First-principles data

rhombohedral La2MgGeO6 in R-3, #148, Sb_Ge defect by r2SCAN with HSE06 band edges → unpaired electron number in the q = +1 state 0.00, unpaired electron number in the q = 0 state 1
tetragonal In4GeSb2Te in I-42m, #121, (001) face, outermost layer half a layer of In, subsurface 2 Sb, from the bulk band edges by hybrid DFT (HSE06) → E_vac − E_CBM 4.2 eV
trigonal CaMg2N2 in P-3m1, #164, (0001) face, outermost layer Mg, subsurface N by DFT (r2SCAN) → lowest empty surface level below the bottom of the conduction band 1.26 eV, direction-averaged surface stress (tensile positive) 3.2 N/m
CuNbO3 in C2/m, Tb on Cu's site, site 4g at 0 0.15 0 by hybrid DFT (HSE06) (remark: further charges may be stable; 4f levels left out) → double donor level (+2/+1) above Ev 1.59 eV, double donor level (+2/+1) below Ec 0.61 eV
L12 Mn3Ge in Pm-3m, #221, (100) face, outermost layer 2 Mn, subsurface Ge by DFT (r2SCAN) → E_vac − EF 4.2 eV
monoclinic K3FeO3 in C2/m, #12, (001) face, outermost layer half a layer of K, subsurface K, from the bulk band edges by hybrid DFT (HSE06) (remark: The ionisation energy lies outside the usual range, so it may be wrong) → E_vac − E_CBM -1.3 eV
triclinic Mn(PO4)F in P-1, #2, (10-1) face, outermost layer O, subsurface PO by r2SCAN+U → computed E_gap at the surface 0.60 eV
monoclinic TiGeSi in C2/c, #15, (010) face, outermost layer Ge, subsurface Ti by DFT (r2SCAN) → direction-averaged surface stress (tensile positive) 1.4 N/m